Calculations on the N–Si complex (N_O–Si_Hf) in HfO2 (space group Pca21) (defect charge +3, O site with CN = 3, C1 point symmetry) with PBEsol at r2SCAN's lattice yield a mean N–O distance (defect N to 2 O neighbours) of 1.456 angstrom and a mean Si–O distance (defect Si to 2 O neighbours) of 1.719 angstrom.